r2SCAN+rVV10//rev-vdW-DF2 predicts that H adatom on Ir(111) precovered with 5.0 O atoms per nm² (1.61 nm² of surface per periodic cell) (remark: the same calculation in rev-vdW-DF2 missed its lab check on clean surfaces; the clean surface's cell may differ in width) has an adsorption energy difference from the bare surface (positive if weaker) of 0.08 eV.